| crystal | symmetry | system | method | remark | result | experiment |
|---|---|---|---|---|---|---|
| SiC | Pm, #6 | lattice fixed to that of GeC | PBE | - | mean NN distance 1.809 Å | - |
| Fe5Co3Pt2 | R-3m, #166 | - | PBE | - | ΔEf -0.06 eV/atom | - |
| LaGa2 | P6/mmm, #191 | lattice fixed to that of LaCu2 | PBEsol | - | mean NN distance 2.678 Å; mean distance between the gallium site and the 3 closest atoms 2.465 Å | - |
| zincblende SiSn | - | - | SevenNet-0 (machine-learned potential) | - | average volume per atom 27.7 Å³/atom | - |
| ScCu2InO4 | C2/m, #12 | +1% isotropic strain within the (010) plane | PBEsol | doubtful | hole effective mass (harmonic mean over directions) 4.255 mₑ | - |
| hexagonal ZnSe | - | (0001) in-plane biaxial strain of +2%, no out-of-plane cell relaxation | HSE06@PBE | - | calculated energy gap 2.27 eV | unstrained ZnSe (wurtzite, P63mc): band gap = 2.8 eV |
| Janus SnSSe | P3m1, #156 | - | vdW-DF-cx | - | average volume per atom 24.8 Å³/atom | - |
| IrNi3Si8 | P4/mmm, #123 | - | SevenNet-l3i5 (machine-learned potential) | doubtful: it relaxed to a cell whose proportions differ from the given one's by over 8% | single-crystal elastic constant C44 29.33 GPa | - |
| InAl2Sb3 | I-4m2, #119 | - | LDA | - | density 4.873 g/cm3; mean NN distance 2.681 Å; lattice parameter a 4.415 Å; unit cell dimension c 18.67 Å; mean distance between the antimony site and the 4 closest atoms 2.702 Å | - |
| HfZr3Se8 | P-4m2, #115 | at 1.5 GPa | PBE0@PBE | doubtful: the step to a band edge, which was taken from another method's bands, may not hold here | calculated Eg^dir 1.877 eV | - |
| LiCdPtSn | F-43m, #216 | lattice fixed to that of LiMgPtSn | WC | - | calculated energy gap 0.00 eV | - |
| Ge7Si | Pmm2 | +3% biaxial strain in the (100) plane, other dimensions held | LDA | without LO-TO splitting | highest Γ-point phonon frequency 369 1/cm | - |
| HfWCSi | R3m, #160 | +1% uniaxial strain parallel to [1-100] | PBEsol | - | average lateral strain -0.330 % | - |
| PtAu3 | Pm-3m | on the lattice of Ru3Pt | PBE | - | mean NN distance 2.716 Å; mean distance between the gold site and the 12 closest atoms 2.716 Å | - |
| fluorite TiO2 | - | - | PBEsol | - | calculated energy gap 1.13 eV | TiO2 (phase not stated): band gap = 3.0 eV (298 K) |
| Cu2Co2PAs | P4mm | - | PET-OMat-S (machine-learned potential) | - | ΔEf -0.03 eV/atom | - |